Simulation summary

IrS2 (Pnma), Ir and S on each other's sites, charge: 0 / r²SCAN / antisite pair formation energy (nearby sites): 4.39 eV
Al1 Co1 Nd3 S7 (P63, #173), pair of Al_Co and Co_Al antisite defects, charge: 0 / r²SCAN / antisite pair formation energy (nearby sites): 0.78 eV
Ca1 Cu2 Si2 (I4/mmm, #139), pair of Cu_Si and Si_Cu antisite defects, charge: 0 / r²SCAN / antisite pair formation energy (nearby sites): 1.07 eV
Ag2 Ba2 Ni1 O2 Se2 (I4/mmm, #139), pair of Ag_Ni and Ni_Ag antisite defects, charge: 0 / r²SCAN / antisite pair formation energy (nearby sites): 0.94 eV